Calculated properties

Calculations on a-HfO2/a-Al2O3 interface with a nearby oxygen vacancy (4.1 Å from interface 1 in a-Al2O3, coordinated by 3 Al, EF at the a-HfO2 VBM, chemical potential referenced to O2 molecules) with HISS (remark: one site in one model; not checked against measurements) yield a formation energy (charge 0) of 7.20 eV.
Calculations on interstitial C near the interface of nitrided SiO2 on the polar faces of 4H-SiC (0.6 Å into the amorphous SiO2 from interface 2, the C face, (000-1), of 4H-SiC against nitrided SiO2, bonded to 1 C + 3 Si at charge +2, bonded to 1 C + 2 Si at charge -4, Fermi level at the VBM of 4H-SiC, against graphite) with HISS (remark: one site in one model; includes a wider rearrangement of the stack; its rebonding leaves an atom further out short of a bond; the defect moves or rebonds away from this site; not converged with the cell's size; not checked against measurements) yield a formation energy (charge -3) of 13.76 eV and a formation energy (charge -4) of 18.62 eV.
With r2SCAN+rVV10//rev-vdW-DF2, we obtain for CH3O on Cl/Rh(211) at an Cl precoverage of 5.6 atoms/nm² (cell cross-section 1.07 nm^2) (remark: the same calculation in rev-vdW-DF2 missed its lab check on clean surfaces; the slab's lower magnetic state isn't used) a formation energy (against CH4(g), H2O(g) and H2(g)) of 1.18 eV and a change in adsorption energy from the clean surface (positive if weaker) of 0.80 eV.
Calculations on CH adsorbed on Al/Co-terminated CoAl(110) precovered with 3.3 Al(CH3) per nm² (0.91 nm² cell) with rev-vdW-DF2 (remark: this method missed its lab check on clean surfaces) yield a formation energy (against CH4(g) and H2(g)) of 0.89 eV and a change in adsorption energy from the clean surface (positive if weaker) of 0.01 eV.